Calculated properties

Within LAK on r2SCAN geometries, an O atom (neighbours Zn at 1.91 Å (which has 5 O), Zn at 1.96 Å (4 O), In at 2.12 Å (5 O); 2.52 Å from the defect) at interstitial H (charge -1; as H on metal; nearest metals Zn at 1.8 Å, In at 1.9 Å, Zn at 2.3 Å, Zn at 2.9 Å and In at 3.5 Å) in amorphous oxide of In and Zn in the atomic ratio 2:1 (remark: such values missed their lab check; a learned potential made the glass; usually not the lowest form at this charge) is found to have a C_Q(¹⁷O) of 2.39 MHz and an electric field gradient asymmetry parameter of 0.53.

Within HSE06 on r2SCAN geometries, an O atom (bonded to 1 Ga and 3 Zn; 2.43 Å from the defect) at an O vacancy holding one H (charge -1; as H on metal; the missing O was bonded to 1 Ga and 3 Zn; nearest metals Zn at 1.8 Å, Zn at 1.9 Å, Ga at 2.3 Å, Zn at 2.4 Å and Zn at 3.3 Å) in amorphous oxide of Ga and Zn in the atomic ratio 1:2 (remark: such values missed their lab check; a learned potential made the glass; metals trap two of the electrons, and in HSE06 such forms are almost never as stable as charge +1; includes a lasting rearrangement of the glass) is found to have a C_Q(¹⁷O) of -2.97 MHz.

Within r2SCAN with semicore states, an O atom (bonded to 1 In, 1 Ga and 1 Zn at 1.83 to 2.05 Å) in amorphous In-Ga-Zn-O (In:Ga:Zn = 1:4:1) (non-defective cell, melt-quench realization 8) (remark: such values missed their lab check; a learned potential made the glass) is found to have a C_Q(¹⁷O) of 4.90 MHz.

An O atom (bonded to 1 In and 3 Zn; 2.63 Å from the defect) at an O vacancy (charge 0; the missing O was bonded to 2 In and 2 Zn; nearest metals Zn at 1.5 Å, Zn at 1.6 Å, In at 2.3 Å, In at 2.6 Å and Zn at 2.9 Å) in amorphous oxide of In and Zn in the atomic ratio 1:2 was studied in LAK on r2SCAN geometries (remark: such values missed their lab check; a learned potential made the glass), where its C_Q(¹⁷O) equals 2.92 MHz.

An O atom (bonded to 1 Ga and 3 Zn at 1.90 to 2.32 Å) in amorphous In-Ga-Zn oxide (In:Ga:Zn = 2:1:1) (defect-free, quenched sample 8) was studied in r2SCAN with semicore states (remark: such values missed their lab check; a learned potential made the glass), where its C_Q(¹⁷O) equals 2.10 MHz.

An O atom (bonded to 1 In and 3 Zn; 2.45 Å from the defect) at an O vacancy with one H 3.0 Å away (charge -1; as H on metal; the missing O was bonded to 1 In and 3 Zn; the metals nearest to the vacant site are Zn at 1.4 Å, Zn at 1.5 Å, In at 2.1 Å, Zn at 2.5 Å and Zn at 3.2 Å) in amorphous oxide of In and Zn in the atomic ratio 1:3 was studied in HSE06 on r2SCAN geometries (remark: such values missed their lab check; a learned potential made the glass; it may ionize in a larger cell; metals trap two of the electrons, and in HSE06 such forms are almost never as stable as charge +1), where its C_Q(¹⁷O) equals -3.12 MHz.

Within r2SCAN, an O atom (bonded to 3 Ga; 3.38 Å from the defect) at an O vacancy (charge +2; the missing O was bonded to 3 Ga; nearest metals Ga at 1.9 Å, Ga at 2.8 Å, Ga at 2.9 Å, Ga at 3.1 Å and Ga at 3.6 Å) in amorphous Ga-Zn oxide (Ga:Zn = 5:1) (remark: such values missed their lab check; a learned potential made the glass; includes a lasting rearrangement of the glass) is found to have a C_Q(¹⁷O) of 5.57 MHz and an electric field gradient asymmetry parameter of 0.26.

An O atom (bonded to 1 In and 2 Ga at 1.85 to 2.10 Å) (the higher in coupling of 2 such) in amorphous oxide of In and Ga in the atomic ratio 1:2 (non-defective cell, melt-quench realization 7) was studied in r2SCAN with semicore states (remark: such values missed their lab check; a learned potential made the glass), where its C_Q(¹⁷O) equals 5.20 MHz.

An O atom (bonded to 3 In and 1 Zn at 2.07 to 2.33 Å) in amorphous In-Zn oxide (In:Zn = 5:1) (defect-free, quenched sample 3) was studied in LAK on r2SCAN geometries (remark: such values missed their lab check; a learned potential made the glass), where its C_Q(¹⁷O) equals -1.88 MHz.

An O atom (bonded to 1 In, 1 Ga and 1 Zn at 1.83 to 2.06 Å) in amorphous In-Ga-Zn-O (In:Ga:Zn = 1:3:6) (non-defective cell, melt-quench realization 8) was studied in r2SCAN with semicore states (remark: such values missed their lab check; a learned potential made the glass), where its C_Q(¹⁷O) equals 4.36 MHz.

An O atom (bonded to 1 In and 2 Ga; 3.19 Å from the defect) at an O vacancy holding one H (charge -1; as H on metal; the missing O was bonded to 2 In and 2 Ga; nearest metals Ga at 1.6 Å, In at 2.1 Å, Ga at 2.2 Å, In at 2.8 Å and Zn at 3.4 Å) in amorphous In-Ga-Zn oxide (In:Ga:Zn = 3:2:1) was studied in LAK on r2SCAN geometries (remark: such values missed their lab check; a learned potential made the glass; it may ionize in a larger cell; metals trap two of the electrons, and in HSE06 such forms are almost never as stable as charge +1), where its C_Q(¹⁷O) equals 4.26 MHz.

An O atom (bonded to 3 In and 1 Zn; 3.93 Å from the defect) at interstitial H (charge -1; as H on metal; nearest metals In at 1.8 Å, In at 1.9 Å, Zn at 2.9 Å, Zn at 3.0 Å and Zn at 3.2 Å) in amorphous In-Zn oxide (In:Zn = 1:1) was studied in r2SCAN (remark: such values missed their lab check; a learned potential made the glass; usually not the lowest form at this charge), where its C_Q(¹⁷O) equals 1.35 MHz and its electric field gradient asymmetry parameter equals 0.25.

Within LAK on r2SCAN geometries, an O atom (bonded to 1 Ga and 3 Zn at 1.87 to 2.15 Å) in amorphous oxide of Ga and Zn in the atomic ratio 1:5 (non-defective cell, melt-quench realization 6) (remark: such values missed their lab check; a learned potential made the glass) is found to have a C_Q(¹⁷O) of 1.74 MHz.

An O atom (bonded to 2 Ga and 1 Zn at 1.80 to 2.07 Å) in amorphous Ga-Zn oxide (Ga:Zn = 2:1) (defect-free, quenched sample 4) was studied in r2SCAN with semicore states (remark: such values missed their lab check; a learned potential made the glass), where its C_Q(¹⁷O) equals 4.26 MHz.

An O atom (bonded to 3 Ga; 3.05 Å from the defect) at an O vacancy (charge 0; the missing O was bonded to 2 Ga; nearest metals Ga at 1.4 Å, Ga at 1.6 Å, Ga at 2.7 Å, Ga at 3.6 Å and Ga at 3.6 Å) in a-Ga2O3 was studied in r2SCAN (remark: such values missed their lab check; a learned potential made the glass), where its C_Q(¹⁷O) equals 3.84 MHz and its electric field gradient asymmetry parameter equals 0.51.

An O atom (bonded to 1 In, 1 Ga and 2 Zn; 3.42 Å from the defect) at an O vacancy (charge 0; the missing O was bonded to 2 In and 2 Zn; nearest metals In at 1.6 Å, In at 1.8 Å, Zn at 2.3 Å, Zn at 2.5 Å and Zn at 3.2 Å) in amorphous In-Ga-Zn-O (In:Ga:Zn = 3:1:1) was studied in LAK on r2SCAN geometries (remark: such values missed their lab check; a learned potential made the glass; includes a lasting rearrangement of the glass), where its C_Q(¹⁷O) equals -2.52 MHz.